DFT results

With RPBE ΔSCF on r2SCAN+rVV10 geometries, we obtain for a surface Ir atom (bonded to 9 Ir, and to O of the adsorbate; 0.1 Å above the adsorbate-free surface's top heavy atom) beside intact adsorbed AlMe2(OiPr) on adsorbate-free Ir (111) facet (adsorbate coverage of 0.98 per nm²) (remark: its lab check passed, but had no case like this; partly dissociated, with a bond stretched by over 18%) a binding energy of the Ir 4f7/2 photoemission line (zero at the Fermi level, calibrated using one measured line) of 60.72 eV and an iridium 4f7/2 core-electron binding energy shift (ΔCEBE) from the same level in the substrate of -0.09 eV.